Computed values

Ru in P6₃/mmc, in uniaxial strain normal to (0001), lateral lattice held | r2SCAN (remark: past the first instability in r2SCAN) | distance between the Ru-Ru neighbours that the load stretches most (at 9% tensile strain) 2.798 Å | distance between the Ru-Ru neighbours that the load stretches most (at 12% tensile strain) 2.851 Å | distance between the Ru-Ru neighbours that the load stretches most (at 15% tensile strain) 2.905 Å | distance between the Ru-Ru neighbours that the load stretches most (at 18% tensile strain) 2.959 Å | distance between the Ru-Ru neighbours that the load stretches most (at 21% tensile strain) 3.013 Å | distance between the Ru-Ru neighbours that the load stretches most (at 24% tensile strain) 3.068 Å